Computed values

| formula | system | theory | remark | energy of the final state with respect to the neutral dangling bond plus free H2 [eV] |
|---|---|---|---|---|
| threefold-coordinated N with a dangling bond (bonded to two Ga and one Al) near Si3N4/Al0.25Ga0.75N interfaces on polar Al0.25Ga0.75N faces | 0.9 Å into the Al0.25Ga0.75N from interface 2, the N face, (000-1), of Al0.25Ga0.75N against Si3N4, total charge 0, reaction: N• + H2 → N-H + H | HISS | one path at one site in one model; the released atom ends up bonded, not free; an end point may not be fully relaxed; the path dips below its end; not checked against measurements | -0.44 |